Simulation summary

According to r2SCAN meta-GGA, ZnAlNOF6 (C2/m) has a net magnetic moment μ of 0.00 μ_B/atom.
According to r²SCAN+rVV10, rhombohedral MoO$_3$ (#161) has a net magnetic moment μ of 0.00 μ_B/atom.